TiBe2 (Fd-3m) by DFT-r2SCAN -> bulk modulus B 128 GPa
TaCo2B4 (P-4m2) by DFT-r2SCAN -> bulk modulus B 314 GPa
Gd2NiPt intermetallic (Amm2) by DFT-r2SCAN -> bulk modulus B 92 GPa
sodium lithium bromide (Na2LiBr3) (Cmc2_1) by DFT-PBE -> bulk modulus B 17 GPa
Cu2SiS3 (Imm2) by DFT-r2SCAN -> bulk modulus B 89 GPa
cerium aluminum chromium oxide (Ce2AlCrO6) (Fm-3m) by DFT-r2SCAN -> bulk modulus B 208 GPa
NiIr2 (P4/mmm) by DFT-r2SCAN -> bulk modulus B 319 GPa
Gd2CoAl3 (P63/mmc) by DFT-r2SCAN -> bulk modulus B 79 GPa
Tl2SnSb2Te6 (P-3) by r²SCAN+rVV10 -> bulk modulus B 26 GPa
cesium scandium titanium oxide (CsScTiO4) (P2_1/m) by r²SCAN+rVV10 -> bulk modulus B 72 GPa
scandium nickel phosphide (ScNiP) (P-6m2) by DFT-r2SCAN -> bulk modulus B 144 GPa
CaPt (Pm-3m) by DFT-PBE -> bulk modulus B 72 GPa